DFT results

We ran HSE06 on r2SCAN+rVV10 geometries on an unsupported (100) nanosheet comprising 6 cationic layers of antipolar Pbca-HfO₂ (indexed with a = 10.0 Å, b = 5.2 Å, c = 5.0 Å, coverage of 1 HF per 26 Å² on each surface) (remark: not checked against measurements; the bare film is only metastable; sensitive to the arrangement of H) and found that its change in ionisation energy from the bare film (from the bulk band edge, mean of both faces) is 0.49 eV.

When a slab model of the orthorhombic Pca21 Hf₀.₅Zr₀.₅O₂ (011) surface (free-standing, 8 cation layers) (polarization along c, alternating Hf and Zr planes, 1 O replaced by NH per 37 Å² cell on each surface) is calculated with one-shot HSE06 on r2SCAN+rVV10 orbitals and geometries (remark: not checked against measurements; the bare film is only metastable; it may have no barrier to the lower form; sensitive to the arrangement of H; only metastable), the change in ionisation energy from the bare film (from the bulk band edge, mean of both faces) is -0.09 eV.